First-principles data

Within rev-vdW-DF2 on r²SCAN+rVV10 geometries, the reaction Si-O + HBr → Si-Br + H-O of one molecule with one Si-O bond in organosilicate glass (SiCOH) with one methyl group to three Si (modelled as Si30C10O55H30) (mean over 3 typical bonds) (remark: barely checked against measurements; the glass is a bond-switching model; probably about 0.2 eV too low, to judge by coupled cluster on molecules; at some sites the attacked bond doesn't fully break; at some sites a higher saddle may lie on the way) is found to have a relative TS energy ΔETS (w.r.t. the gas-phase reactant and guest-free glass) of 1.49 eV and an activation energy Ea from the lowest-energy pre-reaction state at the bond of 1.61 eV.
The reaction Ga-O + NH3 → Ga-NH2 + H-O of one molecule with one Ga-O bond in non-crystalline Ga2O3 (at one 1.84 Å bond picked as typical, with the attacked Ga bonded to 4 O, and the leaving O to 3 Ga at angles of 114° and 114° to the bond) was studied in PBE0-D3(BJ) on r²SCAN+rVV10 geometries (remark: barely checked against measurements; a learned potential made the glass; other bonds change too; probably about 0.2 eV too low, to judge by coupled cluster on molecules; the search is unsure in glasses with a metal; the attacked bond doesn't fully break; includes a lasting rearrangement of the glass), where its relative TS energy ΔETS (w.r.t. the gas-phase reactant and guest-free glass) equals 2.60 eV.
Within rev-vdW-DF2 on r²SCAN+rVV10 geometries, the reaction Si-C + HBr → Si-Br + H-C of one molecule with one Si-C bond in hydrogenated amorphous silicon-carbon alloy (a-SiC:H) with 42 at.% H (model composition Si40C44H60) (at one 1.88 Å bond picked as typical, with the attacked Si bonded to 4 C, and the leaving C to 2 H and 2 Si at angles of 107°, 108° and 111° to the bond) (remark: barely checked against measurements; the glass is a bond-switching model; probably about 0.2 eV too low, to judge by coupled cluster on molecules; a higher saddle may lie on the way) is found to have a relative TS energy ΔETS (w.r.t. the gas-phase reactant and guest-free glass) of 1.95 eV and an activation energy Ea from the lowest-energy pre-reaction state at the bond of 2.22 eV.
The reaction Ti-O + H2 → Ti-H + H-O of one molecule with one Ti-O bond in non-crystalline SrTiO3 (at one 1.79 Å bond picked for a low transition state, with the attacked Ti bonded to 5 O, and the leaving O to 1 Ti and 3 Sr at angles of 108°, 119° and 131° to the bond) was studied in r²SCAN on r²SCAN+rVV10 geometries (remark: barely checked against measurements; a learned potential made the glass; other bonds change too; probably about 0.2 eV too low, to judge by coupled cluster on molecules; the search is unsure in glasses with a metal; reducing the cations instead may be far more favourable; the attacked bond doesn't fully break), where its relative TS energy ΔETS (w.r.t. the gas-phase reactant and guest-free glass) equals 0.88 eV.
The etch step (*CH2)SiF3 + HF(g) + NH3(g) → *CH3 + NH3(g) + SiF4(g) (HF breaking the last Si-C back bond, with NH3 as the proton's relay) on low-cristobalite SiO2(101) carrying 4.9 single silanol (≡Si–OH) sites per nm² (1.63 nm² cell) was studied in rev-vdW-DF2//r²SCAN+rVV10 (remark: r2SCAN+rVV10 missed its lab check on barriers; a barrierless path may exist; a higher saddle may lie on the way; the saddle covers only a later part of the step), where its transition-state energy relative to the separated reactants equals -0.08 eV.
The reaction Al-O + H2 → Al-H + H-O of one molecule with one Al-O bond in non-crystalline LaAlO3 (at one 1.81 Å bond picked as typical, with the attacked Al bonded to 5 O, and the leaving O to 2 Al and 1 La at angles of 114° and 125° to the bond) was studied in rev-vdW-DF2 on r²SCAN+rVV10 geometries (remark: barely checked against measurements; a learned potential made the glass; other bonds change too; probably about 0.2 eV too low, to judge by coupled cluster on molecules; the search is unsure in glasses with a metal; the attacked bond doesn't fully break), where its relative TS energy ΔETS (w.r.t. the gas-phase reactant and guest-free glass) equals 2.55 eV.
The reaction P=O + HCl → P(Cl)-OH of one molecule with one P=O bond in B- and P-doped silica glass with B:P:Si = 3:2:14 (simulated as Si28B6P4O75) (at one 1.45 Å bond picked for a low transition state, with the attacked P bonded to 4 O, and the double bond's O to 1 P) was studied in r²SCAN+rVV10 (remark: barely checked against measurements; the glass is a bond-switching model; probably about 0.2 eV too low, to judge by coupled cluster on molecules; the highest of 2 saddles), where its relative TS energy ΔETS (w.r.t. the gas-phase reactant and guest-free glass) equals 0.48 eV and its activation energy Ea from the lowest-energy pre-reaction state at the bond equals 0.99 eV.
Within rev-vdW-DF2 on r²SCAN+rVV10 geometries, the reaction Ge-Se + HF → Ge-F + H-Se of one molecule with one Ge-Se bond in non-crystalline GeSe2 (at one 2.38 Å bond picked as typical, with the attacked Ge bonded to 4 Se, and the leaving Se to 2 Ge at an angle of 80° to the bond) (remark: barely checked against measurements; a learned potential made the glass; probably about 0.2 eV too low, to judge by coupled cluster on molecules) is found to have a relative TS energy ΔETS (w.r.t. the gas-phase reactant and guest-free glass) of 0.89 eV and an activation energy Ea from the lowest-energy pre-reaction state at the bond of 1.22 eV.